Computed values

At the SevenNet-l3i5 (machine-learned potential) level, SrY2O4 in Fd-3m shows a K$_{0}$ of 107 GPa.
At the DFT (PBEsol) level, Cs2PdH3Cl in Amm2 shows a K$_{0}$ of 9 GPa.
According to HSE06 hybrid DFT, Hf$_{2}$RuSi$_{2}$ in Immm has a K$_{0}$ of 193 GPa.
At the PET-OMAD-S (machine-learned potential) level, Zn2Pb2Bi3As in C2 shows a K$_{0}$ of 38 GPa.
At the EAM (force field) level, AgCu in R$\bar{3}$m shows a K$_{0}$ of 114 GPa.
According to SevenNet-l3i5+D3(BJ) (machine-learned potential), CsRbLi$_{4}$Sb$_{2}$ in Pmm2 (remark: doubtful: it relaxed to a cell whose proportions differ from the given one's by over 8%) has a K$_{0}$ of 20 GPa.
At the PET-OMAD-S (machine-learned potential) level, Li$_{2}$HfZn$_{3}$ in P4/mmm shows a K$_{0}$ of 53 GPa.
At the DFT (PBEsol) level, Pt2Ag2Zn in I4/mmm shows a K$_{0}$ of 174 GPa.
According to PET-MAD-S 1.6 (machine-learned potential), NbW3Ru2C3 in P3m1 has a K$_{0}$ of 268 GPa.
According to DFT (PBEsol), Mo4Pt3Rh in Cmm2 has a K$_{0}$ of 305 GPa.
At the DFT (PBEsol) level, Ti$_{3}$Au$_{2}$ in I4/mmm shows a K$_{0}$ of 148 GPa.
According to SevenNet-l3i5 (machine-learned potential), AuCuAl$_{2}$Se$_{4}$ in I$\bar{4}$ has a K$_{0}$ of 62 GPa.
According to DFT (PBEsol), Na6OSI2 in Fm-3m has a K$_{0}$ of 26 GPa.
At the DFT (PBEsol) level, NbVW$_{2}$ in P4/mmm shows a K$_{0}$ of 254 GPa.
At the DFT (PBEsol) level, In2Si in I4/mcm shows a K$_{0}$ of 56 GPa.
At the SevenNet-0 (machine-learned potential) level, Sc6TaVO2 in Fm-3m shows a K$_{0}$ of 197 GPa.